Calculated properties

CsSnBiBr6 (P312) by PBEsol → volume 43 Å³ per atom
TiMn<sub>2</sub>ZnO<sub>6</sub> (R3), +1.5% biaxial strain parallel to (0001), zero out-of-plane strain by HSE06 → calculated band gap 2.6 eV
BaS (Pm-3m) by HSE06 → calculated smallest direct gap 2.553 eV, hole mass (harmonic mean over directions) 0.456 m_e [expt.: BaS (NaCl type, Fm-3m): smallest direct gap 3.94 eV (single crystal, 2 K, direct gap at X point)]
Au<sub>4</sub>NbZn<sub>3</sub> (P4/mmm) by PBEsol+DMFT → largest lasting moment of a d shell in the paramagnet 0.154 μB, largest instantaneous moment of a d shell 1.773 μB, mass enhancement of the quasiparticles 1.070
C<sub>2</sub>BrNO (P-1), cell parameters taken from C<sub>2</sub>ClNO by r2SCAN+D3(BJ) → mean electron mass 2.04 electron masses
HgCd<sub>6</sub>S<sub>7</sub> (R3m) by PET-OMAD-S+D3(BJ) (machine-learned potential) → lowest optical phonon at the zone centre (negative if imaginary) 18.21 cm⁻¹
Cs<sub>3</sub>SO<sub>4</sub>H (P-43m) by HSE06 → calculated smallest direct gap 4.131 eV, hole mass (harmonic mean over directions) 0.568 m_e
high-pressure clinoenstatite (MgSiO<sub>3</sub>), -1% biaxial strain parallel to (100) by DD-RSH-CAM → calculated smallest direct gap 9.178 eV, median energy of the optical transitions 17.48 eV [expt.: unstrained MgSiO3 (enstatite, Pbca): band gap 8.8 eV (300 K, normal-incidence specular reflectance)]